compound & space group & theory & lowest Γ-point phonon frequency excluding acoustic modes (imaginary reported as negative) [cm⁻¹] \\
\hline
LaPbSbO6 & P312 & DFT-PBEsol & 88.29 \\